Computed values

[DFT (r2SCAN)] tetragonal PrPt3P (space group P4/nmm) (remark: 4f moments left out): magnetization M = 0.00 Bohr magnetons per atom